Calculated properties

compound  space group  theory  cell volume per atom [Å3/atom]
YNa<sub>2</sub>AsO<sub>4</sub>  P2/m, monoclinic  r²SCAN+D3(BJ)  12.7